(013)-oriented Rb₂CuBr₃ surface (space group Pnma, #62), Cu-terminated, with Rb beneath, from the bulk band edges by HSE06 => CBM depth below vacuum 1.46 eV
(001)-oriented LaRhC₂ surface (space group P4₁, #76), terminated by half a layer of La, with Rh beneath and, on the other side, terminated by half a layer of La, with C beneath by r²SCAN => mean specific surface energy 1.87 J/m², average of the principal surface stresses (mean of both faces, tension positive) 0.1 N/m
pyrite-type RuSe₂, Br_Se by HSE06 => (+1/0) donor level above the valence band 1.25 eV, (+1/0) donor level below the conduction band 0.01 eV
(0001)-oriented Er₅NiPb₃ surface (space group P6₃/mcm, #193), Er₃Pb₃-terminated, with Er₂Ni beneath by r²SCAN => work function Φ 3.89 eV
Rh₃Te₄ (space group C2/m, #12) by r²SCAN => total DOS at the Fermi energy calculated with SOC 0.42 per eV per atom
Sr2LaTa3O11 (space group Immm) by r²SCAN => calculated Eg (direct) 3.68 eV, calculated band gap including spin-orbit coupling 3.51 eV
(110)-oriented Ca₆In₂O surface (space group Fm3̄m, #225), terminated by 2 Ca, with Ca₂In₂O beneath by r²SCAN => Δz of surface Ca (positive away from the slab center) -0.10 angstrom
Ag₂CdSiTe₂Se₂ (space group C2, #5), N_Te by r²SCAN+rVV10 with HSE06 band edges => (0/−1) acceptor level above the valence band 0.07 eV, (0/−1) acceptor level below the conduction band 1.26 eV
zinc-blende GaAs (space group F-43m), Cu on Ga's site next to a vacancy of As by HSE06 (remark: the host may rearrange around Cu_Ga–v_As(-3); shallow levels aren't counted) => lower limit of the stable charge-state range -3 e
(110)-oriented Cs₂KCoF₆ surface (space group Immm, #71), terminated by half a layer of Cs, with F beneath by r²SCAN+U => E_surf 0.41 J/m²
ScI₃ (space group R3̄, #148), v_Sc by r²SCAN+rVV10 with HSE06 band edges => (−2/−3) triple acceptor level above the valence band 1.91 eV, (−2/−3) triple acceptor level below the conduction band 1.13 eV
(101)-oriented CuMg₂InS₄ surface (space group I4̄2m, #121), terminated by half a layer of Cu, with S beneath by r²SCAN => Δz of surface Cu (positive away from the slab center) -0.97 angstrom
(100)-oriented monoclinic ScOF surface, F-terminated, with Sc beneath, from the bulk band edges by r²SCAN => CBM depth below vacuum 2.86 eV
(110)-oriented Sn₅O₂(PO₄)₂ surface (space group P1̄, #2), O-terminated, with Sn beneath, from the bulk band edges by HSE06 => VBM depth below vacuum 5.96 eV
(100)-oriented ThCo₂Sn₂ surface (space group P4/nmm, #129), ThCo₂Sn₂-terminated, with ThCo₂Sn₂ beneath by r²SCAN => Δz of surface Th (positive away from the slab center) -0.29 angstrom, Δz of surface Sn (positive away from the slab center) 0.28 angstrom
diamond cubic Si (space group Fd-3m), In on Si's site next to interstitial Co by HSE06 (remark: at or just beyond a band edge in HSE06) => (+1/0) donor level above the valence band 0.00 eV, (+1/0) donor level below the conduction band 1.15 eV